First-principles data

According to r²SCAN, H_i in amorphous InGaZnO4 generated with a cooling rate of 3 K/ps (avg. over sites) (remark: a learned potential made the glass; not checked against measurements; the RPA puts such levels lower in energy; some of its traps are shallow in r2SCAN, and may ionise in a larger cell) has a trap depth Ec − Et (+/-) of -0.96 eV and an energy of the conduction band minimum relative to the (+1/-1) transition level, after any downhill hop at each charge of -0.95 eV.